Simulation summary

Compound  Theory  Shortest interfacial Ir–Al bond, adsorbate Ir to surface Al [Å]  Shortest iridium-iridium bond from adsorbate to surface [Å]  Shortest interfacial C–Ir bond, adsorbate C to surface Ir [Å]  Longest C–C bond in the adsorbed species [Å]  max. Ir-C bond length (adsorbate) [Å]
Ir(CH2CHCH2)2(CH2CHCH) on Al/Ir-terminated IrAl(110)  rev-vdW-DF2  2.52  2.79  2.05  1.50  2.29